First-principles data

AlP (space group F-43m) doped with Ge to 1.5×10²¹ cm⁻³ (6.25% substitution of Al), neutral dopants in a periodic supercell, undoped r2SCAN lattice parameters, without SOC | LAK on r2SCAN geometries (remark: not checked against measurements; its carriers are neither clearly free nor bound) | mean energy of the majority-spin Ge s level in the conduction band (above the valence band edge) 2.44 eV | bottom of the majority-spin Ge s level in the conduction band (above the valence band edge) 2.25 eV | top of the majority-spin Ge s level in the conduction band (above the valence band edge) 2.54 eV | filling of the majority-spin Ge s level in the conduction band 82 % | share on Ge of the majority-spin Ge s level in the conduction band 30 %